We ran PET-OMAD-S (machine-learned potential) on hexagonal zinc telluride (P6_3mc, no. 186) (initial structure: wurtzite) and found that its energy relative to the P63mc (form 1) structure is 2.17 meV/atom.